Computed values

Task: estimate the r²SCAN with spin–orbit coupling result for C14H11BrN2O4 in #2.
Answer: spin-splitting energy ΔE (VB) 0.00 meV, valence-band linear Rashba/Dresselhaus spin-splitting coefficient 0.00 eV Å, conduction-band spin splitting 0.00 meV and spin-splitting coefficient αCB 0.00 eV Å

Task: estimate the r²SCAN with spin–orbit coupling result for C16H38I2N4O2 in #2.
Answer: spin-splitting energy ΔE (VB) 0.00 meV, valence-band linear Rashba/Dresselhaus spin-splitting coefficient 0.00 eV Å, conduction-band spin splitting 0.00 meV and spin-splitting coefficient αCB 0.00 eV Å

Q: What does r²SCAN with spin–orbit coupling give for As2O3 in #86?
A: The spin-splitting energy ΔE (VB) is 0.00 meV, the valence-band linear Rashba/Dresselhaus spin-splitting coefficient is 0.00 eV Å, the conduction-band spin splitting is 0.00 meV and the spin-splitting coefficient αCB is 0.00 eV Å.

Q: What does r²SCAN with spin–orbit coupling give for S3Sb2 in #12?
A: The spin-splitting energy ΔE (VB) is 0.00 meV, the valence-band linear Rashba/Dresselhaus spin-splitting coefficient is 0.00 eV Å, the conduction-band spin splitting is 0.00 meV and the spin-splitting coefficient αCB is 0.00 eV Å.